Calculated properties

Formula; Case; Method; Remark; Net Nb growth per cycle (100 °C) [atoms/nm²]; Net Si growth per cycle (100 °C) [atoms/nm²]; Net Nb growth per cycle (200 °C) [atoms/nm²]; Net Si growth per cycle (200 °C) [atoms/nm²]; Net Nb growth per cycle (300 °C) [atoms/nm²]; Net Si growth per cycle (300 °C) [atoms/nm²]
thermal ALD of NbSi2 on Si-terminated NbSi2(10-12) from Nb(CH3O)5, then Si2Cl6, then H2; doses: 10 Pa for 2 s then 100 Pa for 10 s then 100 Pa for 10 s, with 5 s purges; a mean-field microkinetic model on RPBE//rev-vdW-DF2 (worse than guessing on published processes); "this model missed its lab check; growth from the precursor alone may be false; the model has no sink for the precursor's carbon, so any that stays limits growth; saturation is unsure, as dense layers rebuild the surface; no growth of NbSi2; that may be false, as this functional puts deposition too far uphill"; 0.00; 0.00; 0.00; 0.00; 0.00; 0.00